formula, space group, method, result
Ba1 F1 Gd1 O2, Imma, HSE06, calculated smallest direct gap 5.16 eV
Ag2 Sb1 Sc5, I4/mcm, r2SCAN+rVV10, volume 21.7 Å^3/atom